a free-standing (11-20) film of 3 cation layers cut from hexagonal (P-3m1) La2O3 (clean slab, indexed to a 3.9 × 3.9 × 6.1 Å bulk cell) was studied in one-shot HSE06 on r2SCAN+rVV10 orbitals and geometries (remark: not checked against measurements; the k-mesh can miss a band edge), where its E_vac − E_VBM averaged over both surfaces equals 4.99 eV, its mean electron affinity of the two faces equals 1.02 eV and its computed VBM–CBM gap (counting any surface states) equals 3.97 eV.
an unsupported 8-cation-layer Hf0.5Zr0.5O2 (112) slab cleaved from the tetragonal P42/nmc phase (indexed on a 3.6 × 3.6 × 5.2 Å cell, Hf and Zr in alternate planes, with 1 × (3 O replaced by 2 N) on each face per 37 Å² cell) was studied in r2SCAN+rVV10 (remark: not checked against measurements; it may have no barrier to the lower form; only metastable; the k-mesh can miss a band edge), where its ionization energy of the surface with the higher vacuum level equals 5.53 eV, its ionization potential (IP) at the face with the lower vacuum level equals 5.45 eV, its electron affinity of the surface with the higher vacuum level equals 1.81 eV, its EA (lower-vacuum-level face) equals 1.73 eV and its computed VBM–CBM gap (counting any surface states) equals 3.72 eV.
Within one-shot HSE06 on r2SCAN+rVV10 orbitals and geometries, a free-standing rutile (P42/mnm) TiO2(110) slab with 4 cation layers (pristine surfaces, 2D lattice optimized, areas of the initial as-cut cell) (remark: not checked against measurements; the k-mesh can miss a band edge) is found to have an E_vac − E_VBM averaged over both surfaces of 8.44 eV.
a free-standing (111) slab of polar orthorhombic (Pca21) ZrO2 with 5 cation layers (polar axis: c, adsorbed H2O: 2 per face, cell area: 46 Å²) was studied in r2SCAN+rVV10 (remark: the same calculation in HSE06 missed its lab check; it may have no barrier to the lower form; sensitive to the arrangement of H; only metastable; the k-mesh can miss a band edge), where its E_vac − E_VBM(bulk) at the positive polar surface equals 6.52 eV and its IP (bulk VBM, P⁻ surface) equals 7.80 eV.
an unsupported 6-cation-layer HfO2 (101) slab cleaved from the tetragonal P42/nmc phase (indexed on a 3.6 × 3.6 × 5.2 Å cell, bare, doped with 2 N for O and 1 O vacancy per 45 Å² cell, dopants in the middle layers) was studied in r2SCAN+rVV10 (remark: not checked against measurements; the doped film is only metastable; the k-mesh can miss a band edge), where its ionization energy of the surface with the higher vacuum level equals 6.91 eV, its ionization potential (IP) at the face with the lower vacuum level equals 6.57 eV, its electron affinity of the surface with the higher vacuum level equals 2.80 eV, its EA (lower-vacuum-level face) equals 2.46 eV and its computed VBM–CBM gap (counting any surface states) equals 4.11 eV.
Within r2SCAN+rVV10, a free-standing (001) film of 6 cation layers cut from β (C2/m) Ga2O3 (indexed on a 12.2 × 3.0 × 5.8 Å cell, 2×1 cell, with 2 HF taken up on each face per 37 Å² cell) (remark: the same calculation in HSE06 missed its lab check; sensitive to the arrangement of H; the k-mesh can miss a band edge) is found to have an ionisation energy from the bulk band edge (mean of both faces) of 8.55 eV.
Within r2SCAN+rVV10, an isolated AlN(110) slab of 10 cation planes built from the B1 (Fm-3m) phase (clean slab) (remark: not checked against measurements; the k-mesh can miss a band edge) is found to have an E_vac − E_VBM averaged over both surfaces of 4.75 eV, a mean electron affinity of the two faces of 3.15 eV and a computed VBM–CBM gap (counting any surface states) of 1.60 eV.
Within HSE06 on r2SCAN+rVV10 geometries, a free-standing fluorite (Fm-3m) CeO2(100) slab with 6 cation layers (surface loading of 2 H2O for every 29 Å² of each face) (remark: not checked against measurements; sensitive to the arrangement of H; the k-mesh can miss a band edge) is found to have an E_vac − E_VBM averaged over both surfaces of 7.03 eV, a mean electron affinity of the two faces of 3.47 eV and a computed VBM–CBM gap (counting any surface states) of 3.56 eV.
a free-standing (11-20) film of 6 cation layers cut from α (corundum, R-3c) Al2O3 (indexed on a 4.8 × 4.8 × 13.0 Å cell, bare) was studied in one-shot HSE06 on r2SCAN+rVV10 orbitals and geometries (remark: this method missed its lab check; the k-mesh can miss a band edge), where its ionisation energy from the bulk band edge (mean of both faces) equals 9.64 eV.
an unsupported 6-cation-layer HfO2 (101) slab cleaved from the tetragonal P42/nmc phase (Miller indices based on a 3.6 × 3.6 × 5.2 Å unit cell, unpassivated, 2 Gd_Hf + 1 V_O per 45 Å² cell, Gd in the first subsurface cation layer) was studied in r2SCAN+rVV10 (remark: not checked against measurements; the doped film is only metastable; the k-mesh can miss a band edge; 4f levels left out), where its depth of the valence band maximum below the vacuum level of the face near the dopants equals 5.93 eV, its IE (face away from the dopants) equals 7.16 eV, its EA (surface nearest the dopants) equals 1.89 eV, its E_vac − E_CBM at the far surface equals 3.11 eV and its computed VBM–CBM gap (counting any surface states) equals 4.05 eV.
a free-standing rutile (P42/mnm) GeO2(101) slab with 6 cation layers (double-sided adsorption, 1 H2O per side per (2×1) cell of 46 Å²) was studied in one-shot HSE06 on r2SCAN+rVV10 orbitals and geometries (remark: not checked against measurements; sensitive to the arrangement of H; the k-mesh can miss a band edge), where its E_vac − E_VBM averaged over both surfaces equals 8.70 eV, its mean electron affinity of the two faces equals 5.35 eV and its computed VBM–CBM gap (counting any surface states) equals 3.35 eV.
Within one-shot HSE06 on r2SCAN+rVV10 orbitals and geometries, a free-standing wurtzite (P6_3mc) GaN(11-20) slab with 7 cation layers (clean slab) (remark: not checked against measurements; the k-mesh can miss a band edge) is found to have an E_vac − E_VBM averaged over both surfaces of 6.66 eV, a mean electron affinity of the two faces of 3.65 eV and a computed VBM–CBM gap (counting any surface states) of 3.01 eV.